## splitting of the Zn(OH)(H2O)2-OSn(OH)3 cluster at its Zn-O linkage by OH⁻ in aqueous medium (model for IGZO, ITO and other In, Ga, Zn or Sn oxides), with 3 extra water molecules treated explicitly, 1 mol L⁻¹ etchant, via hydrolysis
ωB97M-V/C-PCM//B3LYP-D4 results
remark: this method missed its lab check; the change with temperature is unreliable; the metal has fewer neighbors than in many solids, so may react far more easily than its film; the metal may hold too few waters; ωB97M-V's barriers on metals are below measured ones; forms with a further bridge, which can be much lower, were left out
log₁₀(k_TST/s⁻¹) per bond (80 °C, [etchant] = 1 M): 5.7

## F-modified Si(100) (16.9 F atoms/nm² added to the clean p(2×2) buckled-dimer surface), recoil ejection of F from the surface, kick along the outward normal to the F atom, which has 1 F-Si bond to the surface and is outermost, 1.18 nm² cell at 0 K, one trajectory after a recoil of 4.419 eV, the departing fragment being the kicked atoms with any ligands that hung on them, less any that have broken away
r²SCAN molecular dynamics results
remark: may be off, as the trajectory didn't conserve energy well
fragment magnetic moment from atomic-sphere integration, t = 8.28 fs: 0.00 μB
fragment magnetic moment from atomic-sphere integration, t = 18.48 fs: 0.00 μB
fragment magnetic moment from atomic-sphere integration, t = 44.38 fs: 0.00 μB
fragment magnetic moment from atomic-sphere integration, t = 58.98 fs: 0.05 μB
fragment magnetic moment from atomic-sphere integration, t = 129.97 fs: 0.05 μB
fragment magnetic moment from atomic-sphere integration, t = 168.86 fs: 0.07 μB

## Ge-Si cleavage by aqueous HF/CH3COOH in a Ge(SiH3)(OH)2-SiH3 cluster representing SiGe, associative route in 1 M pre-associated etchant with 3 extra explicit solvent waters
r²SCAN-D4/SMD//B3LYP-D4 results
remark: this method missed its lab check
relative Gibbs energy of the pre-reactive complex (25 °C, separated reactants as zero): 9.1 kJ/mol

## In-Sb bond oxidation in an aqueous medium with Br2 as the oxidizing agent (InSb represented by an InCl2(H2O)-SbH2 cluster), stepwise oxidative pathway, 1 M etchant, 3 added explicit waters
ωB97M-V/C-PCM//B3LYP-D4 results
remark: this method missed its lab check; the change with temperature is unreliable; rough, as its top isn't a saddle; the metal has fewer neighbors than in many solids, so may react far more easily than its film; the metal may hold too few waters; ωB97M-V's barriers on metals are below measured ones
log₁₀(k_TST/s⁻¹) per bond (80 °C, [etchant] = 1 M): 8.7

## free-standing HfO2 slab (parent phase: antipolar orthorhombic Pbca, orientation: (001), cation layers: 6), a × b × c = 10.0 × 5.2 × 5.0 Å for indexing, unterminated, 1 Ti_Hf in a 52 Å² surface cell, dopants in the central cation layers
r²SCAN+rVV10 results
remark: not checked against measurements; the k-mesh can miss a band edge
E_vac − E_VBM at the surface with the higher E_vac: 7.08 eV
E_vac − E_VBM at the surface with the lower E_vac: 6.88 eV
electron affinity Eea of the termination with the higher vacuum energy: 4.36 eV
lower-vacuum-level-side electron affinity: 4.16 eV
theoretical electronic band gap (counting any surface states): 2.72 eV

## rutile titania, substitutional Ni on the Ti site (Ni_Ti), total magnetization (μB): 0 for q = 0, 1 for q = -1
HSE06 + one-dimensional multiphonon theory results
remark: the same atoms are lower as another defect; the spin is unsure; a lower electronic state was found; depends on the cell's size; the host also self-traps holes; other routes probably dominate; such values missed their lab check badly, and real capture can be far faster
direct nonradiative multiphonon hole capture cross section at T = 300 K, initial charge state -1: 1e-19 cm²
direct nonradiative multiphonon hole capture cross section at T = 150 K, initial charge state -1: 5.1e-20 cm²
direct nonradiative multiphonon hole capture cross section at T = 450 K, initial charge state -1: 1.5e-19 cm²
direct multiphonon rate coefficient for hole capture at T = 300 K into the defect with initial charge q = -1: 7.5e-13 cm³/s
Ea of the hole-capture cross-section σp(T) around 300 K (initial charge state q = -1): 0.03 eV

## reduced-density amorphous InGaZnO4 (ρ = 5.53 g cm⁻³), metal atom (of those within 4 Å) whose 1s level changes most at interstitial H (charge +1)
r²SCAN ΔSCF results
remark: not checked against measurements; a learned potential made the glass; without the cell's charged background, about 0.2 eV higher per unit of positive charge; some sites aren't minima in HSE06; some sites include a lasting rearrangement of the glass
average Zn 2p binding energy shift for 13 sites occupied by Zn, with respect to the Zn average in the defect-free film: 0.32 eV
lowest Zn 2p chemical shift from the mean zinc binding energy in the defect-free film (13 sites where the atom is zinc): -0.25 eV
highest zinc 2p binding-energy shift among the 13 sites occupied by zinc, with that element's mean in the defect-free film taken as zero: 0.64 eV

## dried amorphous SiO2 substrate with exposed, strained silicon sites and 1.4 × 10¹⁴ free OH groups per cm², N atom (in C2H6N; bonded to 2 C, and to Si of the surface) of reacted Ta(NMe2)5 (split into C8H24N4Ta (on O) and C2H6N (on Si)), adsorbate coverage of 0.69 per nm²
PBEsol ΔSCF on r²SCAN+rVV10 geometries results
remark: not checked against measurements; one small patch, and a learned potential made the glass; the surface is metastable, as it has a lower form; other products may be lower
N 1s BE shift, ref. N bonded to 2 C and Ta in gaseous Ta(NMe2)5, averaged over 5 such atoms: 1.56 eV

## cobalt metal (Co) (P63/mmc), free-standing (0001) slab, 1.19 nm thick,, 6 atomic planes, ordered array of 9.6 O adatoms per nm² on the upper surface
r²SCAN on rescaled PBEsol geometries results
remark: not checked against measurements
energy of adsorption per oxygen atom from 1/2 O2, negative when bound, neglecting zero-point vibrations: -2.37 eV

## oxidation of the Si-H bond of Si(OH)-H on an edge of an H-saturated ten-atom Si cage, a cluster model of the (100) silicon face, by H2O2 in aqueous HF, 3 extra explicit H2O, preassociated etchant at 1 mol/L, multistep oxidation
ωB97M-V/SMD//B3LYP-D4 results
remark: this method missed its lab check
in vacuo electronic energy contribution to the free energy of activation at 25 °C: 68.1 kJ/mol
solvation contribution to the Gibbs free energy of activation (implicit solvent, 25 °C): -9.3 kJ/mol
ZPE correction to the activation free energy at 25 °C: -7.2 kJ/mol
thermal enthalpy term in the activation free energy at 25 °C: -0.4 kJ/mol
−TΔ‡S (25 °C): 55.4 kJ/mol

## zircon-type hafnium orthosilicate, substitutional P on the Si site neighboring substitutional N on the O site (P_Si–N_O), charge +1, spin 1/2, about Cs symmetry, nucleus: Hf with 7 O at 2.07 to 2.29 Å and 1 N at 2.24 Å, 2.24 Å from the atom with the most spin
r²SCAN on HSE06 geometries results
atomic spin population (Voronoi partitioning): -0.007 electrons

## PSG with a 1:8 P:Si atomic ratio (modeled as Si32P4O74), reaction P-O + H2S → P-SH + H-O of one molecule with one P-O bond, avg. over 3 typical bond sites
PBE0-D3(BJ) on r²SCAN+rVV10 geometries results
remark: the same calculation in r2SCAN+rVV10 missed its lab check on reaction energies; the glass is a bond-switching model
reaction energy relative to the gas-phase molecule and the pristine glass (negative = exothermic): 0.87 eV

## SiH2I2* → SiH2I* + I* on O-precovered, Si-terminated tetragonal WSi2(112) (12.9 O/nm²), surface cell area 1.24 nm²
harmonic transition-state theory on r²SCAN+rVV10//rev-vdW-DF2 results
remark: the same calculation in rev-vdW-DF2 missed its lab check on clean surfaces' barriers; the surface itself rearranges; may include a further rebuilding of the surface; only an estimate, as no saddle converged
log10(k_rev/s⁻¹) at 300 °C, per site at unit coverages: -1.5
log₁₀ of the reaction probability per gas-surface collision at 300 °C, without blocking by the layer: -11.4

## ordered In0.5Al0.5P (P-4m2), Zn interstitial defect (Zn_i)
DFT-HSE06 results
remark: a lower state may be missing; a less sure level; may be too deep; this method missed its lab check
E(+2/+1) - E_VBM: 1.51 eV
E_CBM - E(+2/+1): 0.75 eV
E(+1/0) - E_VBM: 1.95 eV
E_CBM - E(+1/0): 0.31 eV

## the reaction Hf(N(CH3)2)4(NH)* → Hf(HN(CH3)2)(N(CH3)2)3N* on Hf/N-terminated HfN(100)
rev-vdW-DF2 results
remark: this method missed its lab check
activation energy from the adsorbed reactant: 1.54 eV

## reaction AlBr* + H* → Al* + HBr* on Al-terminated D023-ZrAl3(110)
optB88-vdW//rev-vdW-DF2 results
remark: the same calculation in rev-vdW-DF2 missed its lab check; the path's real top is probably higher; only an estimate, as no saddle converged
ETS − EIS, with the reactants adsorbed separately as the initial state: 1.69 eV

## Mo3Si (Pm-3n), Pd migration by the vacancy mechanism, on Mo's site, paired with a vacancy of Mo
optB86b-vdW on r²SCAN geometries results
remark: not checked against measurements; an upper bound; activation energies built on it missed their lab check
diffusion barrier along [010]: 2.94 eV
Em (3D), upper bound: 3.13 eV
energy of the highest solute–vacancy exchange transition state above the lowest-energy solute–vacancy pair: 1.73 eV

## ZnEt2 adsorbed on fluorinated α-Al2O3(0001), with 5.1 terminal F and 5.1 bridging F per nm², coverage 0.73 per nm², reacted: split into ZnC2H5 (on F) and C2H5 (on Al), 1 Zn-C bond opened
r²SCAN+rVV10 results
remark: not checked against measurements; other products may be lower
adsorption energy with surface reaction, referenced to the gas-phase molecule (exothermic negative): -1.47 eV

## reaction Ti(N(CH3)2)2Cl2* → Ti(N(CH3)2)Cl2* + N(CH3)2* on Al-terminated Al3Ti(110) precovered with 8.6 Cl per nm², surface cell area 1.4 nm²
r²SCAN+rVV10//rev-vdW-DF2 results
remark: the same calculation in rev-vdW-DF2 missed its lab check on clean surfaces' barriers; the surface itself rearranges; may include the slab's own magnetism; the program warned about an electronic state; may include a further rebuilding of the surface; the layer is metastable; only an estimate, as no saddle converged; it binds differently on the clean surface
change in apparent activation energy relative to the clean surface, both measured from the gas phase: 4.24 eV

## niobium metal (Nb) (Im-3m), (112)[11-1] shear loading, all other σij = 0
DFT-r2SCAN results
remark: the structure may change to another form before the highest stress
minimum eigenvalue of the acoustic tensor at 17.5% shear strain: 14.6 GPa
minimum eigenvalue of the acoustic tensor at 28% shear strain: 5.4 GPa

## Ru2Al3 intermetallic (I4/mmm), substitutional Ir on the Al site (Ir_Al), lowest-energy inequivalent site
RPBE on r²SCAN geometries results
remark: not checked against measurements
dissolution energy of Ir with elemental bulk Ir and Al as reference states: 1.86 eV

## gas-phase dissociative ionization e⁻ + TeH(OtBu) → Te(OtBu) + H⁺ + 2 e⁻
PBE0-D3(BJ)//ωB97X-D3(BJ) results
remark: not checked against measurements
thermodynamic threshold (T = 0 K): 16.16 eV

## aqueous conversion of [Ce(C3H2O4)2(OH)(H2O)2]²⁻ (capped trigonal prismatic, doublet, ligand bound by 4 carboxyl O) to [Ce(C3H2O4)2(OH)(H2O)3]²⁻ (dodecahedral, doublet, ligand bound by 4 carboxyl O), balanced by liquid water; ligand, in any protonation state: malonate
ωB97M-V/SMD//B3LYP-D4 with 12 explicit outer waters and a learned potential's vibrations results
remark: not checked against measurements; unsure by about 10 kJ/mol
standard Gibbs free energy change at 25 °C: 2.0 kJ/mol

## Al2SiO5/GaN(0001) interface, Ga atom (bonded to 1 H at 1.78 Å and 4 N at 1.97 to 2.02 Å; bonded to the added H; 4.2 Å into the GaN from the interface at the N face (000-1) of GaN) at interstitial H (charge -1; 4.9 Å into the GaN from the interface at the N face (000-1) of GaN) in a stack
HSE06 ΔSCF results
remark: atoms' shifts narrowly missed their lab check; one small model of the interface
Ga 2p core-level shift relative to the same atom in the defect-free structure: -0.77 eV